Simulation summary

1. bixbyite In2O3(111) with a fluorinated surface holding 10.1 F per nm², etch step *InF3 + *O + HF(g) + H2O(g) → *InF3-F + *O-H + H2O(g) (HF splitting its H-F bond over InF3 and O, with H2O as the proton's relay), at a site with one In that starts bonded to O at 2.09, O at 2.17, O at 2.29, F at 2.11, F at 2.16 and F at 2.24 Å, 1.78 nm² cell: transition-state theory on r2SCAN+rVV10 (remark: not checked against measurements; a higher saddle may lie on the way; a lower path may exist; a surface atom is also pulled from its site; the products lie above the transition state; the surface has many forms, and lower ones may exist) common logarithm of the rate coefficient in s⁻¹ for crossing the barrier from the adsorbed state at 25 °C -7.9, common logarithm of the rate coefficient in s⁻¹ for crossing the barrier from the adsorbed state at 250 °C 1.1, common logarithm of the rate coefficient in s⁻¹ for crossing the barrier from the adsorbed state at 600 °C 5.9
2. HCOOH* → HCO* + OH* on CO-precovered Ir(211) (9.1 CO/nm²), surface cell area 1.09 nm²: harmonic transition-state theory on r2SCAN+rVV10//rev-vdW-DF2 (remark: the same calculation in rev-vdW-DF2 missed its lab check on clean surfaces' barriers) log₁₀ of the forward rate constant k_f (s⁻¹) at 200 °C 0.2, log₁₀ of the forward rate constant k_f (s⁻¹) at 300 °C 2.5, log₁₀ of the forward rate constant k_f (s⁻¹) at 400 °C 4.1, base-10 logarithm of the per-site reverse rate constant in s⁻¹ at 300 °C and unit coverages 6.1, log10 γ (reaction probability per gas-phase collision with the surface, no blocking by the layer, 300 °C) -7.8
3. interstitial H at the coincidence interface of NiAl(110) with N-terminated wurtzite AlN(000-1), one solute atom per 0.93 nm², matched at 8:11 surface cells, rotated by 12.4°, AlN strained by 3.7% and -2.7%: r2SCAN meta-GGA (remark: this method missed its lab check; an idealized interface, with no sites tried inside the AlN; the conductor would break within itself first; includes a transfer of charge that parted faces wouldn't have) Rice-Wang embrittlement energy per solute atom, signed negative for embrittlers and positive for cohesion enhancers, solute ending up on the AlN fracture surface -2.35 eV, shift in the work of separation per unit interface area due to segregation, for cleavage leaving the solute on AlN -0.41 J/m²
4. bare a-Al2O3 surface, O atom (bonded to C, and to Al of the surface) of intact adsorbed acetic acid, adsorbed at an areal density of 0.90/nm²: PBEsol ΔSCF on r2SCAN+rVV10 geometries (remark: one small patch, and a learned potential made the glass; at best metastable, as a reacted form is lower) binding energy E_b of the oxygen 1s level with respect to the vacuum level of the surface without adsorbates (calibrated to one measured line) 539.36 eV, O 1s CLS relative to the substrate component 2.47 eV
5. monoclinic HfO2, lutetium-for-hafnium substitution paired with a titanium-for-hafnium substitution, charge +1, spin 1, about C1 symmetry, nucleus: O with 1 Ti at 1.82 Å, 1 Hf at 2.20 Å and 1 Lu at 2.26 Å, 2.59 Å from the atom with the most spin: r2SCAN on HSE06 geometries (remark: in a test radical the isotropic part was over 25% off the all-electron value) isotropic hyperfine parameter a for ¹⁷O -9.00 MHz, anisotropic part b of the ¹⁷O hyperfine interaction (A∥ = a_iso + 2b) -8.67 MHz
6. α-GaN, interstitial silver atom, charge +2, spin 1/2, about Cs symmetry, nucleus: Ga with 4 N at 1.94 to 1.96 Å, 2.68 Å from the atom with the most spin: HSE06 hybrid DFT (remark: the isotropic part lacks core polarization) gallium-69 contact hyperfine constant -22.1 MHz, Ga-69 dipolar hyperfine constant A_dip (A∥ = A_iso + 2A_dip) 0.33 MHz
7. SiH2I adsorbed on Si-terminated tetragonal MoSi2(112) precovered with 2.4 (CH3)3CN per nm², 1.65 nm² cell: RPBE//rev-vdW-DF2 (remark: the same calculation in rev-vdW-DF2 missed its lab check on clean surfaces) ΔE_form with SiH4, HI and H2 gases as the energy reference -0.07 eV
8. hexagonal La2O3 (space group P-3m1), Hf on La's site next to interstitial H, charge 0, at a 4-fold site of O, Cs symmetry, local vibrational mode: the 3rd highest of 5: r2SCAN meta-GGA Δω_harm (H→D at the defect) -198.1 cm^-1, H/D wavenumber ratio in the harmonic approximation on deuteration of the defect 1.319
9. titanium nitride (TiN) (space group #225), osmium-for-nitrogen substitution: PBEsol on r2SCAN geometries (remark: not checked against measurements) dissolution energy of Os with bulk Os and N2 as reference states 9.74 eV
10. c-Si, substitutional silver dopant paired with an interstitial hydrogen atom, minimum-energy configuration at every charge state: r2SCAN meta-GGA (remark: the spin is unsure) transition level ε(-1/0) measured from the VBM 0.56 eV, dε(0/-1)/dP, referenced to the VBM -31 meV/GPa, d[E_C − ε(0/-1)]/dP 13 meV/GPa
11. (101)-oriented α-cristobalite SiO2 with a single-silanol surface concentration of 4.9 × 10¹⁴ cm⁻², C atom (in C6H18HfMgN3O; bonded to 3 H and N; one of 6 alike) of the adsorbed product of the step Mg-O-H* + Hf(NMe2)4 → Mg-O-Hf(NMe2)3* + HNMe2 (earlier: MgCp2 binds at O-H and loses Cp as CpH, then H2O replaces the grafted group's Cp with OH, releasing CpH), adsorbed at an areal density of 0.61/nm²: PBEsol ΔSCF on r2SCAN+rVV10 geometries (remark: not checked against measurements; the product may have lower forms) core-level C 1s binding-energy shift relative to C bonded to 3 H and N in gaseous Hf(NMe2)4, a mean over 8 such atoms 0.49 eV
12. oxygen vacancy near the Al2O3/In0.5Ga0.5As(110) interface, 0.8 Å into the amorphous Al2O3 from interface 2, the lower (110) face of In0.5Ga0.5As against Al2O3, at a site bonded to 2 Al + 1 Ga: HSE06 hybrid DFT (remark: one site in one model; this method missed its lab check) isotropic HFCC (27Al) of the atom with the largest spin population, charge state -1 703.1 MHz
13. monoclinic Ga2O3, aluminum-for-gallium substitution paired with a beryllium-for-gallium substitution, charge 0, spin 1/2, on the Ga site with 4 O at a mean 1.84 Å and the Ga site with 6 O at a mean 2.00 Å, about C1 symmetry, nucleus: Al with 6 O at 1.88 to 2.00 Å, part of the defect, 4.68 Å from the atom with the most spin: r2SCAN on HSE06 geometries (remark: the isotropic part lacks core polarization) ²⁷Al Fermi contact coupling A_iso -0.08 MHz, ²⁷Al dipolar hyperfine coupling b (A_∥ = a_iso + 2b) 0.18 MHz
14. 4H-SiC (space group #186), mercury-for-silicon substitution, 4H polytype, charge +1, spin 3/2, on the hexagonal site of Si, about C3v symmetry, nucleus: Hg with 4 C at 2.18 to 2.19 Å, part of the defect, 2.18 Å from the atom with the most spin: PBEsol on HSE06 geometries net spin within the atom's Voronoi cell 0.285 electrons
15. (10-10) surface of LaCl3, ligand transfer Cl* + HI → I* + HCl, which hands I to a top La atom (originally bonded to 8 Cl), 1.96 nm² surface cell: r2SCAN+rVV10 (remark: the saddle covers only part of the step; the saddle may be that of another motion) Bader atomic charge of the reacting chlorine atom in the transition-state structure -0.55 e, Bader atomic charge of the reacting hydrogen atom in the transition-state structure 0.28 e, Bader atomic charge of the reacting iodine atom in the transition-state structure -0.38 e
16. aqueous oxidation of the Si-Si bond of SiH(OH)-SiH2 in the ring SiH(OH)(SiH2)5 (a cluster model of amorphous silicon) by HO2⁻, reactants plus 3 explicit H2O, etchant conc. 1 M, multistep oxidative route: r2SCAN-D4/SMD//B3LYP-D4 (remark: this method missed its lab check; the change with temperature is unreliable) base-10 logarithm of the per-bond Eyring rate in s⁻¹ at 80 °C and an etchant concentration of 1 mol L⁻¹ 7.2